When the reaction Ir(MeCp)(cod)* → Ir(cyclo[C(CH2)CHCHCHCH])(cod)* + H* on Ir(211) (cod: 1,5-cyclooctadiene) is calculated with RPBE//rev-vdW-DF2, the activation barrier relative to the adsorbed reactant is 0.62 eV and the TS energy vs. gas-phase reactant is -0.51 eV.
When C<sub>2</sub>H<sub>4</sub>* dissociation to CH<sub>2</sub>CH* + H* at the (0001) surface of ruthenium is calculated with rev-vdW-DF2, the breaking C-H bond distance at the TS is 1.57 Å, the ν<sub>imag</sub> of the transition state (magnitude, slab frozen) is 816 cm⁻¹, the net Bader charge on the adsorbate in the activated complex is -0.40 e and the ZPE correction to E<sub>a</sub>,fwd is -0.13 eV.